wurtzite ZnO in P63mc, N on O's site, charge 0, spin 1/2, about Cs symmetry, nucleus: Zn with 3 O at 1.95 to 1.99 Å and 1 N at 1.98 Å, 1.98 Å from the atom with the most spin, mean of 2 alike | DD-PBE0 on HSE06 geometries (remark: its structure isn't quite that of the measured centre) | ⁶⁷Zn electric quadrupole coupling e²qQ/h: 5.92 MHz | local spin population from Voronoi analysis: 0.033 electrons
monoclinic IGZO (InGaZnO₄) in P2/m, nitrogen interstitial defect, Ga and Zn ordered in rows, charge +2, spin 1/2, about Cs symmetry, nucleus: Zn with 3 O at 1.94 to 1.96 Å, 2.99 Å from the atom with the most spin, mean of 2 alike | r²SCAN on HSE06 geometries | ⁶⁷Zn electric quadrupole coupling e²qQ/h: 36.1 MHz | local spin population from Voronoi analysis: 0.005 electrons